Calculated properties

formula, space group, system, method, remark, result
(001)-oriented polar orthorhombic HfO2 (space group Pca2_1) between short-circuited (110)-oriented molybdenum electrodes, -, "8 cation planes thick, bcc Mo strained to fit the film, abrupt single-domain model, polarization counted from cubic fluorite, with 1/2 N added for each outermost cation at its top interface, polarized away from the top interface, at the interface that the polarization points away from", r2SCAN+rVV10, not checked against measurements, areal density of contacts from the film's Hf to the electrode's Mo 24.2 per nm²; shortest length of contacts from the film's Hf to the electrode's Mo 2.96 Å; mean length of contacts from the film's Hf to the electrode's Mo 3.51 Å
theta-aluminum oxide, -, "complex formed by a substitutional Hf impurity at the Al site and a substitutional N impurity at the O site, lowest-energy configuration for each charge state", DD-r2SCAN, not checked against measurements, "relaxation volume (charge -1, Fermi level at the valence band top) 14.4 Å³; relaxation volume (charge -1, Fermi level at the conduction band bottom) 7.1 Å³"
cubic indium(III) oxide, -, "complex formed by a substitutional Ga impurity at the In site and a substitutional Mo impurity at the In site, charge +2, spin 1/2, on the In site with 6 O at a mean 2.19 Å and the In site with 6 O at a mean 2.19 Å, about C1 symmetry, nucleus: In with 6 O at 2.14 to 2.34 Å, 3.39 Å from the atom with the most spin", HSE06, the isotropic part lacks core polarization, isotropic ¹¹⁵In hyperfine coupling a 59.9 MHz; axial ¹¹⁵In hyperfine coupling b (A∥ = a + 2b) 0.99 MHz
clean Pt(111), -, "ordered monolayer of the thiol C2H6S (R-SH → RS* + ½ H2, R = ethyl), coverage 5 molecules nm⁻², 1 per surface cell", rev-vdW-DF2, this kind of calculation missed its lab check, "monolayer thickness (from the uncoated surface's top atom to the molecules', not counting H) 4.1 Å"
α-cristobalite SiO2(101) surface with 4.9 single silanol groups per nm², -, "band of the antisymmetric Si-O stretch of O bonded to C and Si (mixed with the skeletal bend at Si bonded to C and three O; 2 modes per cell) at the reacting site after the step O-H* + Si(nPr)(OMe)3 → O-Si(nPr)(OMe)2* + MeOH, simulation cell of 1.6 nm²", PBEsol, "not checked against measurements; the product may have lower forms; rough, from few k-points", "infrared intensity (per cell, summed over both in-plane directions) 240 km/mol"
Dy-doped anatase TiO2 with 1 Dy on the Ti sublattice and 1 H at interstitial sites per 16 f.u., -, "lowest-energy configuration found, zero stress", LDA, the same calculation in r2SCAN+rVV10 missed its lab check; the rutile cell can't hold a distortion that may lower it; these methods wrongly put other TiO2 phases below rutile, energy relative to the rutile phase -22.2 meV per formula unit
"tetragonal Hf0.5Zr0.5O2:Ca,Ta (P42/nmc, 6.25% Ca and 12.5% Ta relative to all cations)", -, "zero external stress, random alloy modelled by one Hf13Zr13Ta4Ca2O64 SQS", r2SCAN+rVV10, "the tetragonal cell is distorted, and is tetragonal only on average", density 8.141 g/cm³; effective polar phonon frequency 227 cm-1
"1T-PtS2 monolayer, free-standing, with one top-side S point vacancy and one V atom", -, -, HSE06+rVV10 on r2SCAN+rVV10 geometries, the same calculation in r2SCAN+rVV10 missed its lab check, energy relative to the free atom (at the transition state for passing through) -2.70 eV
ZrSi2, Cmcm, "dissolved Li, rich limits set by the pure elements or spontaneous vacancies, ignoring other compounds", RPBE on r2SCAN geometries, not checked against measurements, "equilibrium activation energy of diffusion as an interstitial, from its most stable site (Zr-rich) 3.33 eV; equilibrium activation energy of diffusion as an interstitial, from its most stable site (Si-rich) 2.50 eV"
clean Ag(111), -, "ordered monolayer of the alkyne C14H26 (R-C≡CH → RCC* + ½ H2, R = dodecyl)", BEEF-vdW on rev-vdW-DF2 geometries, this kind of calculation missed its lab check, "packing density with the lowest energy per molecule (out of 3.97, 4.63 and 5.56) 5.56 molecules/nm²"
reaction Ir(C2H4)2(Cp)* → Ir(C2H4)(Cp)* + C2H4* on Ir(111) precovered with 7.4 O per nm², -, A = 1.61 nm², r2SCAN+rVV10//rev-vdW-DF2, "the same calculation in rev-vdW-DF2 missed its lab check on clean surfaces' barriers; the barrier may be far too high, as the path may not begin at the reactant's lowest pose; any barrier to entering the layer is left out; DFT didn't follow the whole path", energy of the transition state relative to the gas-phase reactant -0.43 eV
Ia-3 In2O3 with 4.8×10²⁰ S atoms/cm³ occupying 1.04% of the O positions, -, "periodically doped with neutral impurities, r2SCAN cell parameters from before doping", r2SCAN, not checked against measurements, mean linear lattice strain if the cell were freed 0.222 %; linear lattice strain per dopant density 4.65 Å³; computed change in the band gap from the dopants' lattice strain alone -0.038 eV
product complex of the gas-phase protolysis Pt(CH3)3Cp + HI → Pt(CH3)3I + CpH, -, spin multiplicity 1, ωB97X-D3(BJ), -, entropy at 298 K and 1 bar relative to the separated reactants -151.7 J/(mol K); C-I distance (additional bond between the two reactants) 4.68 Å; C-I Mayer bond order (additional bond between the two reactants) 0.13; total Hirshfeld charge on the first reactant's atoms 0.30 e
N on O's site near the interface of amorphous HfO2 on amorphous InGaZn4O7, -, "5.5 Å into the amorphous HfO2 from interface 2, at a site bonded to 4 Hf, Fermi level at the VBM of amorphous InGaZn4O7, against N2 molecules and O2 molecules", HSE06, one site in one model; includes a wider rearrangement of the stack; not converged with the cell's size; not checked against measurements, formation energy (charge +5) -6.92 eV; formation energy (charge +4) -4.60 eV; formation energy (charge +3) -2.00 eV; formation energy (charge +2) 0.38 eV; formation energy (charge +1) 2.89 eV
second activated complex in the rupture of the Si–N bond of SiF3–NHSiH3 (a cluster mimicking silicon nitride) by HF2⁻ in aqueous medium, -, "6 further explicit waters, etchant at 1 mol/L, associative path; at this point: 4 H transfers", B3LYP-D4/C-PCM, -, Si-N distance (bond to the leaving group) 1.731 Å; magnitude of the imaginary frequency 455 cm-1
wurtzite aluminum nitride, "P6_3mc, no. 186", "complex formed by a substitutional Ge impurity at the Al site and a substitutional S impurity at the N site, lowest-energy configuration for each charge state", r2SCAN, not checked against measurements, "relaxation volume (charge -1, Fermi level at the valence band top) 22.1 Å³; relaxation volume (charge -1, Fermi level at the conduction band bottom) 15.3 Å³; slope of the formation energy with tensile biaxial strain in the (001) plane (charge -1, Fermi level at the valence band top) -445 meV/%; slope of the formation energy with tensile strain under uniaxial stress along [100] (charge -1, Fermi level at the valence band top, minimum over orientations) -171 meV/%; slope of the formation energy with tensile strain under uniaxial stress along [100] (charge -1, Fermi level at the valence band top, maximum over orientations) -134 meV/%"
wurtzite GaN, P63mc, "Li on Ga's site next to interstitial F, charge -1, atom: F with 1 N at 1.49 Å and 1 Li at 1.75 Å, part of the defect", r2SCAN, -, Bader charge of F (ground state) -0.48 e
In substituting for Ti in amorphous TiB2, -, unweighted average over sites, PBEsol on r2SCAN geometries, not checked against measurements; a learned potential made the glass; sites were chosen for an easy hop of the host's atom, barrier to hop into a neighbouring Ti vacancy 0.95 eV
the reaction SiH2I2* → SiHI2* + H* on Si-terminated IrSi(011) (axes b < a < c) precovered with 19.1 Ir per nm², -, 1.57 nm² cell, harmonic transition-state theory on r2SCAN+rVV10//rev-vdW-DF2, the same calculation in rev-vdW-DF2 missed its lab check on clean surfaces' barriers; the surface itself rearranges; an adsorbed state may be short-lived; the saddle has no imaginary mode on a rigid slab, "log10 of the backward rate constant in s⁻¹ (300 °C, per site at unit coverages) -7.2"
β-silicon nitride, "P6_3/m, no. 176", "substitutional Se impurity at the N site, charge +2, spin 1/2, on the N site with 3 Si at a mean 1.73 Å, about C3h symmetry, nucleus: Se with 3 Si at 2.25 Å, part of the defect and with the most spin", PBEsol on HSE06 geometries, the isotropic part lacks core polarization; in a test radical the isotropic part was over 25% off the all-electron value, isotropic ⁷⁷Se hyperfine coupling a 75.9 MHz; axial ⁷⁷Se hyperfine coupling b (A∥ = a + 2b) 281 MHz
the reaction Ru(CO)4* → Ru(CO)3* + CO* on Ru/Si-terminated CsCl-type RuSi(110) precovered with 10.3 H per nm², -, 0.97 nm² cell, harmonic transition-state theory on RPBE//rev-vdW-DF2, "the layer rearranges into a higher form than its reference, and a lower one may exist; only an estimate, as no saddle converged; may be too fast, as any rise to the separated fragments isn't counted", "log10 of the reaction probability per collision from the gas (300 °C, if the layer doesn't block it) 0.0"
reaction Co(tmeda)Cl2* → Co(CH3N(CH2)CH2CH2N(CH3)CH3)Cl2* + H* on Si-terminated CoSi2(111) precovered with 6.1 I per nm², -, "1.49 nm² cell, tmeda: tetramethylethylenediamine", optB88-vdW//rev-vdW-DF2, "the same calculation in rev-vdW-DF2 missed its lab check on clean surfaces' barriers; the layer rearranges into a higher form than its reference, and a lower one may exist; the search may have missed a lower arrangement of the layer; the barrier may be too low, as DFT didn't follow the whole path; the clean surface was searched harder than the layer; it binds differently on the clean surface", "energy of the transition state less that on the clean surface, both relative to the gas 1.75 eV"
a-InGaO (In:Ga = 2:1), -, "O atom (neighbours Ga at 1.84 Å (which has 4 O), In at 2.10 Å (5 O), In at 2.11 Å (5 O)), defect-free, melt-quenched sample 8", r2SCAN ΔSCF, not checked against measurements; a learned potential made the glass, core-level O 1s binding-energy shift (relative to its element's mean in the defect-free film) 0.06 eV
Ti2CN, "I4_1/amd, no. 141", "vacancy-mediated Os diffusion, atomically ordered alloy, impurity substituting for titanium and paired with a vacant titanium site", PBEsol on r2SCAN geometries, not checked against measurements, solute-vacancy binding energy (positive if they attract) 0.43 eV